Within DFT-PBEsol, w-Ga0.75Sc0.25N:In with In at 16.7% of cation sites (stress-free, one quasi-random Ga28Sc12In8N48 cell, single domain) (remark: the same calculation in r2SCAN+rVV10 missed its lab check) is found to have a piezoelectric tensor component d33 of 10.1 pm/V, a piezoelectric tensor component d31 of -4.3 pm/V, a piezoelectric tensor component d15 of -4.2 pm/V and a d33,f piezo coefficient of a clamped thin film (c-axis direction) of 6.08 pm/V.

The reaction Hf(MeCp)2Me(OMe) → Hf(MeCp)2(OMe)* + Me* (Hf(MeCp)2Me(OMe) = methoxo(methyl)bis(methylcyclopentadienyl)hafnium) at a full inhibitor layer of acetic acid (bound by AcOH → C2H3O2* + ½ H2; 7.6 per nm²) on clean Ru(0001) surface (1.57 nm² cell) was studied in r2SCAN+rVV10 (remark: not checked against measurements; a surface atom is drawn up, over an unknown barrier; from a constrained structure, not a true saddle), where its apparent activation energy relative to the separated reactants equals 4.87 eV, its surface reaction barrier starting from the adsorbed state equals 5.48 eV and its inhibitor-induced shift in transition-state energy (inhibited minus uninhibited surface, each at its best site) equals 6.58 eV.

Phosphorus incorporated on the silicon sublattice next to nitrogen incorporated on the oxygen sublattice in quartz (SiO2) [P3221] (charge +1, spin 1/2, about C1 symmetry, nucleus: O with 1 P at 1.53 Å and 1 Si at 1.67 Å, 2.52 Å from the atom with the most spin) was studied in PBEsol on HSE06 geometries, where its ¹⁷O hyperfine coupling (Axx + Ayy + Azz)/3 equals -13.2 MHz, its b(¹⁷O) in A∥ = a + 2b equals -10.0 MHz, its ¹⁷O NQCC equals -6.68 MHz and its local spin population from Voronoi analysis equals 0.056 electrons.

Within transition-state theory on rev-vdW-DF2//r2SCAN+rVV10, the reaction Hf(NMe2)4 → Hf(NMe2)3* + NMe2* (Hf(NMe2)4 = tetrakis(dimethylamido)hafnium) at a full inhibitor layer of butanal (bound by butanal → C4H7O* + ½ H2; 5.9 per nm²), less one molecule per cell, on clean Mo(110) surface (1.54 nm² cell, gas at 10 Pa) (remark: not checked against measurements; from a constrained structure, not a true saddle; the final products' energy is unknown; with estimated vibrations) is found to have a log10 of net reaction events per site per second at 150 °C, disregarding competing reactions of -60.2, a log10 of net reaction events per site per second at 250 °C, disregarding competing reactions of -49.9 and a log10 of net reaction events per site per second at 350 °C, disregarding competing reactions of -42.8.

the gas-phase reaction Si(nPr)(NMe2)3 → SiH(NMe2)3 + propene was studied in transition-state theory on ωB97M(2)//PBE0-D3(BJ) (remark: not checked against measurements), where its base-10 logarithm of the high-pressure limiting rate constant (in s⁻¹) at 200 °C equals -25.4, its base-10 logarithm of the high-pressure limiting rate constant (in s⁻¹) at 300 °C equals -18.7 and its base-10 logarithm of the high-pressure limiting rate constant (in s⁻¹) at 400 °C equals -14.0.

the reaction BOI(g) → BO(g) + I(g) was studied in ωB97M-V//ωB97X-D3(BJ) (remark: not checked against measurements), where its dissociation energy at 0 K equals 3.63 eV.

Within DFT-r2SCAN, an In atom (bonded to 5 O; to 6 O without the defect; 2.52 Å from the defect) at interstitial H (charge -1; as a hydroxyl; nearest metals Ga at 2.4 Å, In at 2.5 Å, In at 2.8 Å, In at 3.2 Å and Zn at 3.3 Å) in melt-quenched amorphous InGaZnO4 (quench rate 3 K/ps) (remark: not checked against measurements; a learned potential made the glass; it may ionize in a larger cell; metals trap two of the electrons, and in HSE06 such forms are almost never as stable as charge +1; includes a lasting rearrangement of the glass; without the cell's charged background, about 0.2 eV higher per unit of positive charge; with the core hole its sign may differ) is found to have an initial-state In 1s core-level shift (CLS) from the mean In binding energy in the defect-free film of 0.14 eV and an initial-state In 1s core-level binding energy shift relative to the same atom in the defect-free structure of 0.00 eV.

An O atom (bonded to 1 In and 2 Ga; to 2 In and 2 Ga without the defect; 3.50 Å from the defect) at interstitial H (charge +1; as a hydroxyl; nearest metals Ga at 2.4 Å, In at 2.4 Å, Ga at 2.6 Å, Ga at 2.6 Å and In at 2.8 Å) in amorphous In-Ga-O with In:Ga = 2:1 was studied in HSE06 on r2SCAN geometries (remark: such values missed their lab check; a learned potential made the glass; includes a lasting rearrangement of the glass), where its ¹⁷O quadrupolar coupling constant C_Q equals -3.38 MHz.

Within r2SCAN+rVV10, the reaction SnCl4(g) → SnCl3* + Cl* (dissociative adsorption) at the two atoms of one dimer (bare Si and bare Si) on H/Si(001)-(2×1), H-covered everywhere but the reaction site (2.36 nm² cell) is found to have a zero-point energy correction to the reaction energy from the separated reactants to the product of 0.04 eV.

Within DFT-r2SCAN, fluorine interstitial (F_i) in amorphous Ga-Zn oxide with Ga:Zn = 1:1 (charge -1, as a fluoride ion, with F bonded to Zn at 1.97 Å, Ga at 2.05 Å, Zn at 2.43 Å) (remark: a learned potential made the glass) is found to have a wavenumber of the highest harmonic normal mode of the defect in a frozen host of 379 cm^-1 and a Bader charge q_Bader of that F of -0.80 e.

Within RPBE, volume diffusion of Mn in fcc Cu (remark: the same calculation in r2SCAN missed its lab check) is found to have an activation energy of diffusion, Ea, with any defect formation energy included of 1.65 eV.

Within DFT-HSE06, erbium incorporated on the aluminum sublattice in cubic Al3GaP4 [P-43m] (an ordered alloy, with the pure elements as reservoirs) (remark: the guest's 4f shell is frozen; not checked against measurements) is found to have a midgap formation energy of 0.11 eV, a ground-state defect charge for EF − EV = Eg/2 of 0.00 e and a formation energy at the VBM for charge state 0 of 0.11 eV.